Calculated properties

[SevenNet-0 (machine-learned potential)] In2AgLiSe4 in Aem2: isotropic shear modulus μ (Hill approximation) = 9.24 GPa, Young's modulus (Voigt–Reuss–Hill average) = 25.30 GPa, maximum zone-centre phonon frequency ω_max of the modelled cell = 323.8 cm^-1, energy per atom referenced to the I-4 atomic arrangement = 32.22 meV per atom, Voigt-Reuss-Hill Poisson ratio ν_VRH = 0.368, longitudinal wave velocity of the polycrystalline aggregate = 3.023 km/s